Simulation summary

W5MoN6 (Pmm2), neutral vacancy on the tungsten sublattice (V_W) (site 3 of 3), 24 atoms per supercell by PBE → mean radial displacement of the defect's first coordination shell (positive outward) 0.056 Å, maximum host-atom displacement 0.129 Å
NbWMo (Fmm2), (100) face, 6.3 Å thick layer by PBEsol → surface energy per unit area 3.75 J m-2
ThAgPO (P4/nmm) by PBEsol → ΔEf -1.95 eV/atom
ordered InP0.2As0.8 (R3m), (11-20) face, 4.3 Å thick layer by PBE (remark: doubtful: it includes the strain energy of another functional's geometry) → surface energy per unit area 0.37 J m-2
BaCu2As2 (I4/mmm), (101) surface, 3.9 Å film by PBEsol → vacuum work function 4.55 eV
WAlN2 (P3m1) by optB86b-vdW → DOS within ~0.2 eV of EF 0.692 states/eV per atom, ⟨vF⟩ 2.368 10⁵ m/s
B33 ZrNi (Cmcm), (001) face, 12.2 Å thick layer by PBE → vacuum work function 3.85 eV
Sr4Sn2BiSbP4 (I4mm) by r2SCAN+SOC → atomic volume 29.3 A^3/atom